HSE06 hybrid DFT predicts that a neutral Si vacancy (Vac_Si) in Ga₂V₅Si [No. 69] (32-atom supercell, elemental reference states) (remark: doubtful: it includes the strain energy of another functional's geometry) has a defect formation energy of 4.79 eV.

WC predicts that the neutral Ag self-interstitial (Agᵢ) in AgPdRb₂F₆ [No. 139] (30-atom supercell, elemental reference states) (remark: doubtful: it includes the strain energy of another functional's geometry) has a defect formation energy of 2.30 eV.